| Formula | Symmetry | Case | Theory | Remark | Result | experimental value |
|---|---|---|---|---|---|---|
| ZrTi2N4 | C2/m | - | r2SCAN | - | theoretical density 5.54 g/cc; signed distance to the hull of all other phases (positive above) 30 meV per atom; cohesive energy (E_coh) 6.60 eV atom⁻¹; density of states at the Fermi energy 0.07 per eV per atom | - |
| potassium strontium arsenide (KSrAs) | P4/nmm, #129 | - | r2SCAN | - | calculated energy gap 1.32 eV | - |
| TiW₂Mn₂ intermetallic | R3̄m, #166 | double counting: fixed, bands: r2scan, kelvin: 600 | r2SCAN+DMFT at 600 K with a fixed double counting | - | smaller of the magnetic-ion shares of the valence and conduction band edge states in DMFT, taken as 0 when no gap exists or a wide band sets it 0.00 % | - |
| α-Bi2O3 | P21/c | - | r2SCAN | - | E_form -1.28 eV atom⁻¹ | formation enthalpy = -574 kJ/mol (monoclinic, 298 K) |
| LiSi₃BO₈ | P1, #1 | - | r2SCAN | - | V/N 11.3 Å³/atom | - |
| zinc iron scandium oxide (Zn₂FeScO₅) | P2/m, #10 | - | r2SCAN+U | - | max. atomic moment 3.80 Bohr magnetons; saturation magnetic polarisation Js 0.00 T; FM stabilisation energy against the most favourable competing order -135 meV per magnetic atom | - |
| palladium telluride (Pd₉Te) | Cmmm, #65 | - | r2SCAN | - | theoretical density 11.58 g/cc; signed distance to the hull of all other phases (positive above) 39 meV per atom; cohesive energy (E_coh) 4.00 eV atom⁻¹; density of states at the Fermi energy 1.19 per eV per atom | - |
| palladium metaarsenate | P3̄1m, #162 | - | r2SCAN | - | compression modulus 167 GPa | - |
| Mg₆SiO₈ | Fm3̄m, #225 | - | diffusion Monte Carlo on cohesion (with LDA's fixed nodes) | - | DMC atomization energy per atom 5.40 eV atom⁻¹ | - |
| Ba₃Fe₂Sc₂Si₂O₅ | I4/mmm, #139 | double counting: following, bands: r2scan, kelvin: 600 | r2SCAN+DMFT at 600 K | - | smaller of the magnetic-ion shares of the valence and conduction band edge states in DMFT, taken as 0 when no gap exists or a wide band sets it 0.00 % | - |
| Li₄OF₂ | R3̄m, #166 | - | r2SCAN | - | theoretical density 2.18 g/cc; signed distance to the hull of all other phases (positive above) 50 meV per atom; cohesive energy (E_coh) 4.17 eV atom⁻¹ | - |
| Hf₅Fe₂Cu intermetallic | P3m1, #156 | - | r2SCAN | - | theoretical density 12.45 g/cc; signed distance to the hull of all other phases (positive above) 52 meV per atom; density of states at the Fermi energy 0.61 per eV per atom | - |
| HfCrSn₂ intermetallic | Pmma, #51 | - | r2SCAN | - | max. atomic moment 2.62 Bohr magnetons; saturation magnetic polarisation Js 0.00 T; abs(P(EF)) 0.00 %; FM stabilisation energy against the most favourable competing order -253 meV per magnetic atom | - |
| copper chromium vanadium sulfide (CuCr₄VS₈) | F4̄3m, #216 | (310) surface | r2SCAN | may be polar | E_surf 0.80 J/m² | - |
| palladium diantimonide | Pnnm, #58 | - | r2SCAN+rVV10 | - | total magnetic moment per atom 0.00 μB per atom | - |
| BaYCuFeO₅ | P4mm, #99 | double counting: fixed, kelvin: 600 | PBEsol+DMFT at 600 K with a fixed double counting, paramagnetic | - | DMFT spectral gap in the paramagnetic state 0.0 eV; largest long-time local moment (z component, paramagnetic DMFT) 3.98 Bohr magnetons; largest DMFT instantaneous on-site magnetic moment (z component) 4.05 Bohr magnetons | - |
| calcium vanadium phosphide (Ca₅VP₄) | P2₁/m, #11 | - | r2SCAN | - | calculated energy gap 0.70 eV | - |
| Mn4WN5 | I-4 | (121) surface | r2SCAN | - | E_surf 1.35 J/m² | - |
| calcium lanthanum manganese carbide (CaLaMnC₂) | Pnma, #62 | - | r2SCAN | - | theoretical density 4.92 g/cc; signed distance to the hull of all other phases (positive above) 109 meV per atom; cohesive energy (E_coh) 5.04 eV atom⁻¹; density of states at the Fermi energy 0.30 per eV per atom | - |
| Y₅Sb₃O₁₄ | P1, #1 | NM calculation | r2SCAN | - | E_form -2.92 eV atom⁻¹ | - |
| AcTaO4 | C2/c | - | r2SCAN | - | theoretical density 8.80 g/cc; signed distance to the hull of all other phases (positive above) 25 meV per atom; cohesive energy (E_coh) 7.31 eV atom⁻¹ | - |
| Ru2VSi | Fm-3m | - | r2SCAN | - | V/N 12.8 Å³/atom | - |
| cesium strontium cadmium iodide (Cs₂SrCdI₆) | P2₁/c, #14 | - | r2SCAN+rVV10 | - | V/N 43.0 Å³/atom | - |
| Sr₅As₂S₂ | P2₁/c, #14 | - | r2SCAN+rVV10 | - | V/N 29.1 Å³/atom | - |
| Al3C | P-3 | - | r2SCAN | - | total magnetic moment per atom 0.00 μB per atom | - |
| C₃Sb₅As | Cmm2, #35 | - | r2SCAN+rVV10 | - | V/N 21.8 Å³/atom | - |
| yttrium molybdenum nitride (YMo₄N₅) | Pbcm, #57 | - | r2SCAN | - | theoretical density 7.44 g/cc; signed distance to the hull of all other phases (positive above) -3 meV per atom; cohesive energy (E_coh) 5.91 eV atom⁻¹; density of states at the Fermi energy 0.21 per eV per atom | - |
| barium tungsten carbide (BaWC₂) | P4/nmm, #129 | - | r2SCAN+rVV10 | - | total magnetic moment per atom 0.00 μB per atom | - |
| LiTi4V3N8 | R-3m | double counting: fixed, bands: r2scan, kelvin: 600 | r2SCAN+DMFT at 600 K with a fixed double counting | - | smaller of the magnetic-ion shares of the valence and conduction band edge states in DMFT, taken as 0 when no gap exists or a wide band sets it 0.00 % | - |
| Na₂Mg₃Pb₂ intermetallic | Ibam, #72 | element: Mg, hole: whole | r2SCAN, with a whole hole | - | Mg K-edge energy at the first inflection point (full core hole) 1304.2 eV; position of the first Mg K-edge XANES peak (full core hole) 1306.4 eV; absorption cross-section at the first Mg K-edge peak with a full core hole 0.227 Mb; position of the magnesium K-edge absorption maximum in the full core-hole (FCH) approximation 1306.4 eV | - |
| Be₂Sn₂As₃P | C2, #5 | (201̄) surface | r2SCAN+rVV10 | - | E_surf 1.06 J/m² | - |
| Sc₂WNiOs₄B₂ | P4/mbm, #127 | plane: (0 0 1), along: 1 0 0 | PBEsol | - | ideal shear stress τ_max 29.9 GPa; shear strain at peak stress 25 % | - |